Calculated properties

Crystal  Space group  System  Theory  Remark  Result
trigonal Cd₄Mg₂S₃Se₃  P3m1  -  rSCAN  doubtful: it includes the strain energy of another functional's geometry  heat of formation -1.02 eV/atom
ordered W₀.₅Mo₀.₅S₂  -  2D slab, biaxial strain ε_∥ = +0.75%  hybrid DFT (HSE06)  -  IP 6.25 eV